Zr2MnFe3 (space group R-3m), (01-15) surface | r2SCAN meta-GGA | E_vac − EF: 3.85 eV
half-Heusler MgNiBi | derived from the RPA on a second structure type (on r2SCAN's orbitals) | absolute energy difference with respect to the ZrBeSi-type polymorph in the random-phase approximation: 195 meV/atom
Nd3CoP2 (space group Pnma) | r2SCAN meta-GGA (remark: 4f moments left out) | largest local moment: 0.76 μB | spontaneous magnetization: 0.00 T | magnitude of the spin polarization at the Fermi level: 0.00 % | lowest energy among non-FM spin configurations, referenced to FM: -31 meV per magnetic atom
BiInS3 (space group P21/m) | r2SCAN meta-GGA | high-frequency dielectric constant ε∞ (r2SCAN): 9.22